CdO in Fm-3m, No. 225 by DFT-LDA → computed bandgap energy 0.00 eV [observed: band gap 0.84 eV (rocksalt, 300 K, indirect)]
CdCl2-type CdBr2 in R-3m, sheet, 1 layer by r2SCAN+D3(BJ) → cleavage energy Ecl 0.19 J m⁻²
Sc3BC3 in P4/mmm, No. 123, (110) facet, 7.0 Å thin film by r2SCAN meta-GGA → vacuum work function 3.66 eV
Sc3Hf2ZrIr6 in Cmmm, No. 65 by r2SCAN meta-GGA → mass per unit volume 14.04 g/cm3, avg. NN distance rNN 2.808 Å, unit-cell parameter a 4.424 Å, unit-cell edge length b 13.26 Å, c lattice constant 6.999 Å, average distance from Hf to its 14 nearest neighbors 2.996 Å
Y3Au2Zn3, (010) thin film, around 10 Å in thickness, indices relative to the ordered structure's axes by r2SCAN meta-GGA → vacuum work function 3.18 eV
La4SnSb2 in I-42d, Ge substituting for Sn, 1 in 4 by r2SCAN meta-GGA → unit-cell parameter a 9.710 Å, c lattice constant 9.766 Å, ⟨d⟩ from the doped site to its 8 NNs 3.287 Å, change in average atomic volume -1.087 %
CrPt7 in Fm-3m, No. 225 by optB86b-vdW → DOS within ~0.4 eV of EF 1.299 states/eV per atom, degree of spin polarisation around EF 24.36 %, maximum spin magnetic moment on a single atom 2.984 Bohr magnetons
ZnN6 in C2, No. 5 by optB88-vdW → computed max. energy gap near EF 3.586 eV, computed HOMO-LUMO gap 3.586 eV